PBEsol ΔSCF on r2SCAN+rVV10 geometries run on clean (111) surface of rhodium, surface Rh atom (bonded to H and 9 Rh, and to C of the adsorbate; 0.1 Å above the adsorbate-free surface's top heavy atom) beside the adsorbed product of the step NMe2* → MeN=CH2* + H* (earlier: NMe2 is adsorbed alone), θ = 1.01 nm⁻² (remark: its lab check passed, but had no case like this; the product may have lower forms) finished: Rh 3d5/2 core-level binding energy relative to EF (calibrated against one experimental peak) = 307.15 eV, Rh 3d5/2 binding energy shift relative to the substrate peak = -0.07 eV